First-principles data

H at an interstitial site in low-density amorphous InGaZnO4, ρ = 5.53 g cm⁻³, N = 168 atoms, sample 7; HISS (remark: a learned potential made the glass; the activation energy is too high, to judge by measurements); macroscopic migration barrier, highest saddle on the easiest long-range path minus deepest-site energy, q = +1 1.43 eV